{"compound": "Cu1 Lu1 S3 Sr1", "space_group": "Cmcm", "method": "r²SCAN", "m*_h,a [m_0]": 0.54, "hole eff. mass (c direction) [m_0]": 1.3, "hole effective mass along b [m_0]": 2.4}
{"compound": "MnP3O9", "space_group": "P-1", "method": "r2SCAN+U", "hole effective mass along [11̄0] [m_0]": 22}
{"compound": "Ba2ZrTiS6", "space_group": "R-3m", "method": "r²SCAN", "in-plane (ab) hole effective mass [m_0]": 0.62, "hole eff. mass (c direction) [m_0]": 1.5}
{"compound": "Al2 Cl8 Zn1", "space_group": "C2/m", "method": "r2SCAN+rVV10", "hole effective mass along b [m_0]": 2.1, "valence-band hole effective mass at an angle of 9° to c [m_0]": 5.3, "hole eff. mass (9° from bc-plane normal) [m_0]": 20}
{"compound": "Ge1 O4 Po1", "space_group": "I4₁/amd", "method": "r²SCAN", "in-plane (ab) hole effective mass [m_0]": 0.54, "hole eff. mass (c direction) [m_0]": 6.7}
{"compound": "HgIn2Te2Se2", "space_group": "P1", "method": "r2SCAN+rVV10", "hole effective mass along a direction 9° from [11̄1] [m_0]": 0.21, "hole effective mass at 15° from the a axis [m_0]": 0.85, "hole effective mass m_h* at 21° from the b* axis [m_0]": 2.8}
{"compound": "C₂₂H₂₀N₄O₆", "space_group": "P1̄", "method": "r2SCAN+rVV10", "hole effective mass along a direction 10° from [11̄0] [m_0]": 22, "hole effective mass m_h* at 9° from the (001) normal [m_0]": 42}
{"compound": "I1 In1 O6 Ra1", "space_group": "P312", "method": "r²SCAN", "in-plane (ab) hole effective mass [m_0]": 7.1, "hole eff. mass (c direction) [m_0]": 4.6}
{"compound": "K2PdI2Br2", "space_group": "Pmm2", "method": "r2SCAN+rVV10", "m*_h,a [m_0]": 0.77, "hole effective mass along b [m_0]": 4.5, "hole eff. mass (c direction) [m_0]": 8.3}
{"compound": "Ca1 O6 Pu1 Y1", "space_group": "P3̄1c", "method": "r²SCAN", "in-plane (ab) hole effective mass [m_0]": 12, "hole eff. mass (c direction) [m_0]": 2.3}
{"compound": "Ca1 F7 Tl1 Zr1", "space_group": "Cmcm", "method": "r²SCAN", "hole effective mass along b [m_0]": 4.0, "hole eff. mass (c direction) [m_0]": 9.8, "m*_h,a [m_0]": 11}
{"compound": "Al2 Co1 F9", "space_group": "C2/m", "method": "r2SCAN+U", "hole eff. mass (2° from bc-plane normal) [m_0]": 6.8, "hole effective mass along b [m_0]": 21}
{"compound": "Cu1 Hf2 Li3 Se6", "space_group": "C2/m", "method": "r²SCAN", "hole eff. mass (14° from bc-plane normal) [m_0]": 0.47, "hole effective mass along b [m_0]": 0.57, "valence-band hole effective mass at an angle of 14° to c [m_0]": 1.0}
{"compound": "B7 Na3 O12", "space_group": "P1̄", "method": "r²SCAN", "hole effective mass along [110] [m_0]": 5.7, "valence-band hole effective mass at an angle of 17° to c [m_0]": 16}
{"compound": "Ca1 Co1 Ge1 O4", "space_group": "Pnma", "method": "r2SCAN+U", "hole effective mass along b [m_0]": 1.2, "hole eff. mass (c direction) [m_0]": 6.1, "m*_h,a [m_0]": 10}
{"compound": "C₈H₇BrN₄", "space_group": "Pca2₁", "method": "r2SCAN+rVV10", "hole eff. mass (c direction) [m_0]": 3.0, "hole effective mass along b [m_0]": 22}
{"compound": "lanthanum tantalate", "space_group": "I4₁/a", "method": "r²SCAN", "in-plane (ab) hole effective mass [m_0]": 2.7, "hole eff. mass (c direction) [m_0]": 7.4}
{"compound": "Bi1 Nb1 Ni1 O5", "space_group": "P1̄", "method": "r2SCAN+U", "hole effective mass m_h* at 6° from the b* axis [m_0]": 1.4, "hole effective mass along [101] [m_0]": 3.5}
{"compound": "Fe3 Mn1 O16 P4", "space_group": "Pm", "method": "r2SCAN+U", "hole effective mass along b [m_0]": 0.62, "m*_h,a [m_0]": 5.7}
{"compound": "FrNa2Cu3P2", "space_group": "R-3m", "method": "r²SCAN", "in-plane (ab) hole effective mass [m_0]": 0.37, "hole eff. mass (c direction) [m_0]": 2.1}
{"compound": "CsGdMo2O8", "space_group": "P2/c", "method": "r²SCAN", "hole eff. mass (c direction) [m_0]": 2.0, "hole effective mass along b [m_0]": 4.2}
{"compound": "CaLaAsSe", "space_group": "R3m", "method": "r2SCAN+rVV10", "in-plane (ab) hole effective mass [m_0]": 0.92, "hole eff. mass (c direction) [m_0]": 0.90}
{"compound": "C₁₆H₂₂N₂O₂₀P₄Zn₃", "space_group": "P1̄", "method": "r2SCAN+rVV10", "hole effective mass along a direction 20° from [101] [m_0]": 9.2, "hole effective mass along a direction 16° from [101̄] [m_0]": 15}
{"compound": "Li4ThSe4", "space_group": "C2/m", "method": "r²SCAN", "hole effective mass along a direction 10° from [101̄] [m_0]": 0.72, "hole effective mass along b [m_0]": 1.6, "hole effective mass along a direction 10° from [101] [m_0]": 2.8}
{"compound": "bismuth tellurochloride", "space_group": "P6₃mc", "method": "r2SCAN+rVV10", "in-plane (ab) hole effective mass [m_0]": 1.2, "hole eff. mass (c direction) [m_0]": 0.63}
{"compound": "C₁₆H₁₀ClN₃O₂Zn", "space_group": "P2₁/m", "method": "r2SCAN+rVV10", "hole effective mass along b [m_0]": 1.2, "valence-band hole effective mass at an angle of 6° to c [m_0]": 1.8, "hole eff. mass (6° from bc-plane normal) [m_0]": 17}
{"compound": "CsMgCl₃·6H₂O", "space_group": "C2/c", "method": "r²SCAN", "hole effective mass along b [m_0]": 2.3, "hole effective mass at 2° from the a axis [m_0]": 2.4, "hole effective mass m_h* at 2° from the (001) normal [m_0]": 3.4}
{"compound": "F6 Ga1 Pb1 Tl1", "space_group": "P312", "method": "r²SCAN", "in-plane (ab) hole effective mass [m_0]": 3.7, "hole eff. mass (c direction) [m_0]": 2.6}
{"compound": "Br5 Li1 Sr1 Tl2", "space_group": "Cmc2₁", "method": "r2SCAN+rVV10", "m*_h,a [m_0]": 0.40, "hole eff. mass (c direction) [m_0]": 1.0, "hole effective mass along b [m_0]": 48}
{"compound": "C9H16O4", "space_group": "C2/c", "method": "r2SCAN+rVV10", "hole effective mass at 19° from the a axis [m_0]": 2.2, "hole effective mass along b [m_0]": 4.6}
{"compound": "antimony tetroxide", "space_group": "Pnna", "method": "r²SCAN", "m*_h,a [m_0]": 1.7, "hole eff. mass (c direction) [m_0]": 6.2, "hole effective mass along b [m_0]": 33}
{"compound": "Am1 Fr4 O5", "space_group": "C2", "method": "r²SCAN", "m*_h,a [m_0]": 8.3, "hole effective mass along b [m_0]": 36}